DFT results

Within MACE-MPA-0 (machine-learned potential), WVSi2C4 (space group P3m1) is found to have a volume of 11.1 Å³/atom.